scalar-relativistic MP2 predicts that a free pair of neutral strontium and xenon atoms (lowest electronic state found, relative to the separate atoms) (remark: not checked against measurements) has an E_int at R = 0.4 Å of 5555.7 eV, an E_int at R = 0.45 Å of 3968.6 eV, an E_int at R = 0.5 Å of 2947.6 eV, an E_int at R = 0.6 Å of 1722.6 eV, an E_int at R = 0.7 Å of 1028.2 eV and an E_int at R = 0.8 Å of 628.0 eV. scalar-relativistic CCSD(T) gives a free pair of neutral silicon and sulfur atoms (lowest electronic state found, relative to the separate atoms) (remark: not checked against measurements) an E_int at R = 1.6 Å of -3.225 eV. scalar-relativistic r2SCAN gives a free pair of neutral strontium and barium atoms (lowest electronic state found, relative to the separate atoms) (remark: not checked against measurements) an E_int at R = 0.35 Å of 8212.9 eV, an E_int at R = 0.4 Å of 5620.8 eV, an E_int at R = 0.45 Å of 4019.2 eV, an E_int at R = 0.5 Å of 2983.1 eV, an E_int at R = 0.6 Å of 1732.2 eV and an E_int at R = 0.7 Å of 1021.6 eV. scalar-relativistic LDA gives an isolated pair of neutral He and V atoms (lowest electronic state found, relative to the separate atoms) (remark: not checked against measurements) an E_int at R = 2 Å of -0.032 eV, an E_int at R = 2.2 Å of -0.013 eV and an E_int at R = 2.4 Å of -0.003 eV.